First-principles data

We ran r2SCAN on magnesium nickel rhodium boride (MgNiRh2B) (P4/mmm) and found that its mean atoms-in-molecules (AIM) charge on Mg is 1.62 e, its mean atoms-in-molecules (AIM) charge on Ni is -0.09 e, its mean atoms-in-molecules (AIM) charge on Rh is -0.70 e and its mean atoms-in-molecules (AIM) charge on B is -0.13 e.
When rubidium silver thorium selenide (RbAgThSe3) (Cmcm) is calculated with r2SCAN+rVV10, the mean atoms-in-molecules (AIM) charge on Rb is 0.82 e, the mean atoms-in-molecules (AIM) charge on Ag is 0.14 e, the mean atoms-in-molecules (AIM) charge on Th is 2.22 e and the mean atoms-in-molecules (AIM) charge on Se is -1.06 e.
When titanium(II) selenide (P21/m) is calculated with r2SCAN+rVV10, the mean atoms-in-molecules (AIM) charge on Ti is 1.17 e and the mean atoms-in-molecules (AIM) charge on Se is -1.17 e.
When potassium tin oxide (KSnO2) (P-1) is calculated with r2SCAN, the mean atoms-in-molecules (AIM) charge on K is 0.84 e, the mean atoms-in-molecules (AIM) charge on Sn is 1.85 e and the mean atoms-in-molecules (AIM) charge on O is -1.34 e.
We ran r2SCAN+rVV10 on potassium silver zirconium sulfide (KAg3ZrS4) (P-43m) and found that its mean atoms-in-molecules (AIM) charge on K is 0.84 e, its mean atoms-in-molecules (AIM) charge on Ag is 0.35 e, its mean atoms-in-molecules (AIM) charge on Zr is 1.98 e and its mean atoms-in-molecules (AIM) charge on S is -0.97 e.
When PdPt2Se4 (Fd-3m) is calculated with r2SCAN, the mean atoms-in-molecules (AIM) charge on Pd is 0.07 e, the mean atoms-in-molecules (AIM) charge on Pt is 0.17 e and the mean atoms-in-molecules (AIM) charge on Se is -0.10 e.
We ran r2SCAN on Ag2Ga5Al4 (C2/m) and found that its mean atoms-in-molecules (AIM) charge on Ag is -0.75 e, its mean atoms-in-molecules (AIM) charge on Ga is -0.29 e and its mean atoms-in-molecules (AIM) charge on Al is 0.74 e.
We ran r2SCAN on the Sr-Al compound Sr2Al (I4/mmm) and found that its mean atoms-in-molecules (AIM) charge on Sr is 1.07 e and its mean atoms-in-molecules (AIM) charge on Al is -2.13 e.
We ran r2SCAN+rVV10 on C9H10AgNO3 (P21) and found that its mean atoms-in-molecules (AIM) charge on Ag is 0.57 e, its mean atoms-in-molecules (AIM) charge on C is 0.26 e, its mean atoms-in-molecules (AIM) charge on O is -1.25 e, its mean atoms-in-molecules (AIM) charge on N is -1.11 e and its mean atoms-in-molecules (AIM) charge on H is 0.20 e.
We ran r2SCAN on Na4CuAgP2 (C2/m) and found that its mean atoms-in-molecules (AIM) charge on Na is 0.81 e, its mean atoms-in-molecules (AIM) charge on Cu is -0.11 e, its mean atoms-in-molecules (AIM) charge on Ag is -0.31 e and its mean atoms-in-molecules (AIM) charge on P is -1.42 e.
We ran r2SCAN on NiTeSe2 (R-3m) and found that its mean atoms-in-molecules (AIM) charge on Ni is 0.56 e, its mean atoms-in-molecules (AIM) charge on Te is 0.23 e and its mean atoms-in-molecules (AIM) charge on Se is -0.39 e.
When the Ba-Ga-Bi compound BaGaBi2 (C2/c) is calculated with r2SCAN+rVV10, the mean atoms-in-molecules (AIM) charge on Ba is 1.26 e, the mean atoms-in-molecules (AIM) charge on Ga is -0.10 e and the mean atoms-in-molecules (AIM) charge on Bi is -0.58 e.